First-principles data

Crystal	Symmetry	Case	Method	Remark	Highest zone-center phonon [cm⁻¹]
FeRu3Ga12	Amm2, #38	biaxially strained by +1.2% in the (001) plane	PBEsol	without LO-TO splitting	333
ScZrRuCo	P4mm	+1.2% biaxial strain in the (100) plane	HSE06	without LO-TO splitting	310
TiNiAgAl	F-43m, #216	8 GPa	SevenNet-l3i5 (machine-learned potential)	without LO-TO splitting	275
Ti2CSi	P63/mmc	+0.5% biaxial strain in the (0001) plane	PBEsol	without LO-TO splitting	643
TiTa3Nb2C3	P3m1, #156	-	PET-OMat-S (machine-learned potential)	without LO-TO splitting	626
HfPtS4	P-3m1, #164	-	HSE06+D3	without LO-TO splitting	351
Cd2MnSe3	P63mc, #186	lattice fixed to that of Cd2MnS3	PBEsol	without LO-TO splitting	271
Rb4Li2BiSb	Amm2, #38	uniaxial [001] strain of +3%	HSE06	without LO-TO splitting	414